First-principles data

We ran r²SCAN on PdCu<sub>2</sub>Zn (P4/mmm, tetragonal) and found that its free-carrier plasma frequency is 6.44 eV, its Fermi velocity v<sub>F</sub> (rms) is 10.1 ×10⁵ m/s, its product of resistivity and mean free path is 12.6 ×10⁻¹⁶ Ω m², its lowest plasma frequency ω<sub>p</sub> is 4.97 eV, its maximum plasma frequency is 7.06 eV and its ρλ product along the best axis is 10.8 ×10⁻¹⁶ Ω m².
We ran r²SCAN+rVV10 on ZnInAlTe3Se (P1) and found that its bulk modulus is 36 GPa.